orthorhombic Ca2PdPtSn4 (space group #38), neutral Pt vacancy, 32-atom supercell by DFT (LDA) => density of states within about 0.4 eV of the Fermi level 0.386 states/eV per atom
(100)-oriented tetragonal zircon BiO4V surface, slab thickness = 3.7 Å by r2SCAN+D3(BJ)-ATM => ionization energy 7.7 eV
tetragonal Co5Ta4 (space group #139) by EAM (force field) => volume 13 Å³/atom
orthorhombic Al10Ge2O19 (space group #36), F-for-O substitution (site 15 of 15), 1 out of 38 by DFT (LDA) => calculated widest gap near the Fermi level 1.794 eV, calculated gap between filled and empty levels 0.000 eV
(110)-oriented cubic LiTl surface (space group #221), slab thickness = 16.9 Å by r2SCAN+SOC (remark: doubtful) => surface energy 0.5 J/m2
Co2Cu2Al (space group I4/mmm), (001) surface, 21.3 Å film by DFT-PBEsol => work function 4.6 eV
trigonal Al3GaN3Sb (space group #156) by HISS+SOC => calculated band gap 0.0 eV
AgCuGa4 (space group P4/mmm) by hybrid DFT (HSE06) => density of states within about 0.4 eV of the Fermi level 0.253 states/eV per atom